First-principles data

Ti2BaP2O (space group P4/mmm, tetragonal) | r2SCAN | modulus of rigidity 42.4 GPa | E 109 GPa | transverse contraction ratio 0.28 | mass per unit volume 4.52 g/cm³ | bulk modulus of elasticity 76.2 GPa | universal anisotropy 1.2
BiHf4SbAs2 (space group P-6m2, hexagonal) | r2SCAN | modulus of rigidity 62.1 GPa | E 158 GPa | transverse contraction ratio 0.28 | mass per unit volume 11.3 g/cm³ | bulk modulus of elasticity 117 GPa | universal anisotropy 1.1
CoKO2 (space group I-42d, tetragonal) | r²SCAN+U | modulus of rigidity 28.2 GPa | E 73.4 GPa | transverse contraction ratio 0.30 | mass per unit volume 3.66 g/cm³ | bulk modulus of elasticity 57.6 GPa | universal anisotropy 1.2; vs experiment: CoKO2 (tetragonal, P4/nmm): density = 3.65 g/cm³ (powder, directly measured, not X-ray density)
Au2BaF12 (space group P1, triclinic) | r²SCAN+rVV10 | modulus of rigidity 7.6 GPa | E 20.2 GPa | transverse contraction ratio 0.34 | mass per unit volume 5.65 g/cm³ | bulk modulus of elasticity 20.3 GPa | universal anisotropy 2.7